{"compound": "nickel telluride Ni2Te", "space_group": "Cmcm, No. 63", "method": "HSE03", "density of electronic states g(E) within roughly 0.2 eV on either side of the Fermi level [states/eV per atom]": 0.635}
{"compound": "chromium nitride Cr2N", "space_group": "P42/mnm, No. 136", "method": "MS-B86bl", "density of electronic states g(E) within roughly 0.2 eV on either side of the Fermi level [states/eV per atom]": 1.122, "structural energy difference relative to the P-31m form [meV/atom]": 69.29}
{"compound": "zirconium gallium phosphide Zr6GaP2", "space_group": "P-62m, No. 189", "system": "+1.5% biaxial strain in the (0001) plane", "method": "LDA+SOC", "density of electronic states g(E) within roughly 0.2 eV on either side of the Fermi level [states/eV per atom]": 0.386, "E(ε) − E(0) [meV/atom]": 6.644, "mean in-plane stress (negative in compression) [GPa]": 3.822}
{"compound": "ruthenium silicide RuSi2", "space_group": "P4/mmm, No. 123", "method": "MVS", "density of electronic states g(E) within roughly 0.2 eV on either side of the Fermi level [states/eV per atom]": 0.293, "average band velocity magnitude at E_F [10⁵ m/s]": 4.356}
{"compound": "gold copper phosphide Au2CuP", "space_group": "P4/mmm, No. 123", "method": "HSE06", "density of electronic states g(E) within roughly 0.2 eV on either side of the Fermi level [states/eV per atom]": 0.338}
{"compound": "chromium hafnium niobium nitride CrHf2NbN4", "space_group": "C2/m, No. 12", "method": "PBEsol", "density of electronic states g(E) within roughly 0.2 eV on either side of the Fermi level [states/eV per atom]": 0.468, "spin polarization P close to the Fermi level [%]": 23.95, "maximum atom-resolved spin moment [μ_B]": 2.070}
{"compound": "Ni-Cu-Ga-Al compound NiCuGaAl", "space_group": "F-43m, No. 216", "method": "N12", "density of electronic states g(E) within roughly 0.2 eV on either side of the Fermi level [states/eV per atom]": 0.219, "average band velocity magnitude at E_F [10⁵ m/s]": 10.98}
{"compound": "V-Re compound VRe", "space_group": "Pm-3m, No. 221", "method": "HSE06", "density of electronic states g(E) within roughly 0.2 eV on either side of the Fermi level [states/eV per atom]": 0.300, "average band velocity magnitude at E_F [10⁵ m/s]": 4.603}